Simulation summary

## P4S5 (tetraphosphorus pentasulfide) (space group P21/m), +5.4% shear deformation between [100] and [010]
rev-vdW-DF2 results
strain-induced change in total energy: 2.247 meV/atom
shear stress τ: 0.582 GPa

## TiSn2S3Se3 (space group P3m1), +2.4% biaxial strain in the (0001) plane, other dimensions held
PET-OMat-S+D3(BJ) (machine-learned potential) results
strain-induced change in total energy: 12.27 meV/atom
mean in-plane stress (negative in compression): 3.370 GPa

## BaCuGaP2 (space group I-4m2), +3.38% shear deformation between [100] and [001]
PET-OMat-S (machine-learned potential) results
strain-induced change in total energy: 1.534 meV/atom
shear stress τ: 0.674 GPa

## InGaSe2, two-dimensional structure, biaxial strain ε_∥ = +4%
DFT (PBEsol) results
strain-induced change in total energy: 22.51 meV/atom
mean in-plane 2D stress (positive = tensile): 2.677 N/m

## TiTaAl6 (space group Cmmm), (001) biaxial strain, ε = -1.5%
EAM (force field) results
remark: doubtful: it relaxed to a cell whose proportions differ from the given one's by over 8%
strain-induced change in total energy: 3.634 meV/atom
mean in-plane stress (negative in compression): -2.386 GPa

## cubic lanthanum aluminium oxide, -1.5% axial strain in the [111] direction
DFT (LDA) results
strain-induced change in total energy: 3.200 meV/atom
uniaxial stress (tension positive): -6.293 GPa

## MnZn5O6 (space group P3m1), +3% uniaxial strain along [11-20]
PET-OMat-S (machine-learned potential) results
strain-induced change in total energy: 3.983 meV/atom
uniaxial stress (tension positive): 3.309 GPa

## MoCr2Si6 (space group C222), (001) biaxial strain, ε = -0.5%
DFT (PBE) results
strain-induced change in total energy: 0.837 meV/atom
mean in-plane stress (negative in compression): -2.096 GPa

## Pt3NiGe2Si2 (space group Pm), -1.2% axial strain in the [001] direction
PET-OMat-S (machine-learned potential) results
strain-induced change in total energy: 0.810 meV/atom
uniaxial stress (tension positive): -1.479 GPa

## LaBi3O8 (space group Cm), (100) biaxial strain, ε = +1.5%
MACE-MPA-0 (machine-learned potential) results
strain-induced change in total energy: 3.825 meV/atom
mean in-plane stress (negative in compression): 2.518 GPa

## Ga3AsSb2 (space group Imm2), +0.5% axial strain in the [010] direction
PET-OMAD-S (machine-learned potential) results
strain-induced change in total energy: 0.175 meV/atom
uniaxial stress (tension positive): 0.417 GPa

## W2Mo (space group Cmme), (001) biaxial strain, ε = +3.6%
PET-MAD-S 1.6 (machine-learned potential) results
strain-induced change in total energy: 47.02 meV/atom
mean in-plane stress (negative in compression): 12.58 GPa

## MgZn7O8 (space group Pm), +1.6% biaxial strain parallel to (010), zero out-of-plane strain
PET-OMat-S (machine-learned potential) results
strain-induced change in total energy: 5.411 meV/atom
mean in-plane stress (negative in compression): 4.257 GPa

## In3Ga3N4Sb2 (space group Cm), +3% biaxial strain parallel to (100), zero out-of-plane strain
MACE-MPA-0 (machine-learned potential) results
strain-induced change in total energy: 11.59 meV/atom
mean in-plane stress (negative in compression): 2.542 GPa

## TaSbO5 (space group Pm), (100) biaxial strain, ε = +1.6%
SevenNet-0 (machine-learned potential) results
remark: doubtful
strain-induced change in total energy: 8.020 meV/atom
mean in-plane stress (negative in compression): 5.647 GPa

## MgSn3O4 (space group Cm), -1.2% axial strain in the [001] direction
SevenNet-l3i5+D3(BJ) (machine-learned potential) results
remark: doubtful: it relaxed to a cell whose proportions differ from the given one's by over 8%
strain-induced change in total energy: 0.256 meV/atom
uniaxial stress (tension positive): -0.442 GPa

## AgBiO2 (space group R-3m), +1.5% biaxial strain in the (0001) plane
PET-MAD-S 1.6+D3(BJ) (machine-learned potential) results
strain-induced change in total energy: 3.013 meV/atom
mean in-plane stress (negative in compression): 1.752 GPa

## Li4AsH (space group I41/a), -0.75% axial strain in the [001] direction
PET-MAD-S 1.6+D3(BJ) (machine-learned potential) results
strain-induced change in total energy: 0.188 meV/atom
uniaxial stress (tension positive): -0.526 GPa

## CaMnSe3 (space group I4/m), (110) biaxial strain, ε = -0.75%
SevenNet-l3i5 (machine-learned potential) results
remark: not the ground state; doubtful: it relaxed to a cell whose proportions differ from the given one's by over 8%
strain-induced change in total energy: 0.816 meV/atom
mean in-plane stress (negative in compression): -0.777 GPa

## Zr2Mo5CrN8 (space group P2/m), +3.6% biaxial strain in the (001) plane
PET-OMat-S (machine-learned potential) results
strain-induced change in total energy: 33.60 meV/atom
mean in-plane stress (negative in compression): 13.38 GPa

## CuPt-ordered InAlP2 (space group R3m), -4.5% biaxial strain parallel to (0001), zero out-of-plane strain
PET-OMAD-S (machine-learned potential) results
strain-induced change in total energy: 55.27 meV/atom
mean in-plane stress (negative in compression): -9.504 GPa

## SrCaMoWO8 (space group I-4), (001) biaxial strain, ε = +1%
DFT (PBE) results
strain-induced change in total energy: 0.915 meV/atom
mean in-plane stress (negative in compression): 1.217 GPa

## GeSiC2 (space group P3m1), (0001) biaxial strain, ε = +1%
DFT (PBEsol) results
strain-induced change in total energy: 3.524 meV/atom
mean in-plane stress (negative in compression): 5.210 GPa

## GeSb2STe3, two-dimensional structure, +3% in-plane uniaxial strain perpendicular to the shortest lattice vector, other dimensions fixed
DFT (r2SCAN) results
strain-induced change in total energy: 4.085 meV/atom
σ_2D (uniaxial, tensile positive): 2.034 N/m

## GeC5Si2 (space group Cm), +2% axial strain along [100] at fixed cross-section
DFT (r2SCAN) results
strain-induced change in total energy: 7.031 meV/atom
uniaxial stress (tension positive): 11.81 GPa

## Na3AsSe3 (space group P213), +2.4% biaxial strain in the (001) plane
DFT (PBEsol) results
strain-induced change in total energy: 2.064 meV/atom
mean in-plane stress (negative in compression): 0.722 GPa

## Ga2AsP (space group Cm), +2% axial strain in the [001] direction
GFN1-xTB (tight binding) results
strain-induced change in total energy: 3.414 meV/atom
uniaxial stress (tension positive): 2.325 GPa

## VCr2AlO6 (space group R3), +2% biaxial strain in the (0001) plane
SevenNet-0+D3(BJ) (machine-learned potential) results
remark: not the ground state
strain-induced change in total energy: 6.831 meV/atom
mean in-plane stress (negative in compression): 5.540 GPa

## cubic gallium mononitride, +2.25% axial strain along [111] at fixed cross-section
r2SCAN+D3(BJ) results
strain-induced change in total energy: 7.163 meV/atom
uniaxial stress (tension positive): 9.245 GPa

## ScCdInO4 (space group R3m), (0001) biaxial strain, ε = +2.4%
AM05 results
strain-induced change in total energy: 12.22 meV/atom
mean in-plane stress (negative in compression): 5.533 GPa

## In2Ga6Se5S3 (space group P3m1), (0001) biaxial strain, ε = -2.25%
r2SCAN+D3(BJ) results
strain-induced change in total energy: 10.18 meV/atom
mean in-plane stress (negative in compression): -2.978 GPa

## Ge3Si5 (space group Pmm2), +4.5% biaxial strain in the (001) plane, other dimensions held
SevenNet-0 (machine-learned potential) results
strain-induced change in total energy: 43.39 meV/atom
mean in-plane stress (negative in compression): 6.502 GPa